Computed values

Task: estimate the r2SCAN meta-GGA result for cadmium polonide (CdPo) in Pnnm.
Answer: shear modulus μ 10 GPa and Young's modulus 25 GPa

Q: What does r2SCAN meta-GGA give for Cr3Zn3C in Fd-3m?
A: The shear modulus μ is 97 GPa and the Young's modulus is 236 GPa.